| Compound | Space group | Theory | Remark | Alloy formation enthalpy from the P4/mmm parent compounds CaLa2SnN and CaLa2SnC [meV per atom] |
|---|---|---|---|---|
| tetragonal Ca2La4Sn2CN | I4/mmm, No. 139 | DFT-PBEsol | doubtful: the cell and its end members may not have kept one structure | -4.752 |